Computed values

Crystal & Case & Theory & Remark & Shortest adsorbate-to-substrate Al–Ir bond distance [angstrom] & Shortest adsorbate-to-substrate C–Ir bond distance [angstrom] & Shortest adsorbate-to-substrate H–Ir bond distance [angstrom] & Al–C bond distance in the adsorbate [angstrom] & Al–H bond distance in the adsorbate [angstrom] \\
\hline
AlH(CH3)2 adsorbed on Al/Ir-terminated IrAl(110) precovered with 15.6 Ir per nm² & 1.02 nm² cell & rev-vdW-DF2 & a bond is so stretched that an adsorbate may be little more than its pieces; a pose with a barely broken bond is lower; an adsorbed state may be short-lived; it may split as it lands & 2.44 & 2.12 & 1.65 & 1.95 & 1.89 \\